{"formula": "Hf2Ti2VN5", "sg": "I4/mmm", "case": "+1% biaxial strain in the (001) plane", "xc": "DFT-PBEsol", "volume [Å³ per atom]": 10.3}
{"formula": "ordered CuGa₀.₅Al₀.₅Se₂", "sg": "#82", "xc": "PET-OMat-S (machine-learned potential)", "volume [Å³ per atom]": 22.4}
{"formula": "CrMn3O6", "sg": "R3", "xc": "BLYP", "volume [Å³ per atom]": 10.3}
{"formula": "BiSbSe₂Te", "sg": "#160", "xc": "SevenNet-l3i5+D3(BJ) (machine-learned potential)", "volume [Å³ per atom]": 28.8}